{"formula": "Bi₈Se₉", "sg": "R3̄m, rhombohedral", "xc": "r²SCAN+rVV10", "remark": "only rough, in a semimetal", "second-highest principal plasma energy divided by the highest": 1}
{"formula": "(111) LiZr₂S₄ surface", "sg": "Fd3̄m, cubic", "xc": "r²SCAN+rVV10", "electron work function [eV]": 4.14}
{"formula": "tetragonal BaTiO₃", "sg": "P4mm, tetragonal", "xc": "r2SCAN meta-GGA", "ion-clamped dielectric constant (r²SCAN)": 5.34, "measured": "electronic permittivity 5.8 (square of refractive index)"}
{"formula": "(331) Ni₂InO₄ surface", "sg": "Fd3̄m, cubic", "xc": "r2SCAN meta-GGA", "surface energy σ [J m-2]": 1.40}